Simulation summary

- Na4CuPdF8 (P-1): r2SCAN meta-GGA lattice parameter a 3.289 Å, b 5.743 Å, cell parameter along the c axis 9.310 Å, theoretical density 3.920 g/cm^3, average distance from each atom to its closest neighbor 2.031 Å, minimum distance from Na to its nearest neighbors 2.232 Å
- Fe1 Ni6 Pt1 (No. 25), ε_biax = -1.5% in the (001) plane: TPSS magnetic moment 0.88 Bohr magnetons per atom
- wurtzite BeTe (No. 186), ε_[11-20] = -0.75%, uniaxial: DFT (PBEsol) mean atomic volume 22.0 A^3/atom
- Ge1 Ir2 Mg1 (No. 225): MS2 electronic density of states near the Fermi level (within about 0.2 eV) 0.314 states/eV per atom, mean magnitude of the group velocity on the Fermi surface 3.203 10⁵ m/s